Computed values

formula & symmetry & theory & E_form [eV atom⁻¹] \\
\hline
Hg3Te7Zn4 & I-4m2 & r2SCAN meta-GGA & -0.4 \\
AgZn2 & P-3m1 & PET-OMat-S (machine-learned potential) & 0.0 \\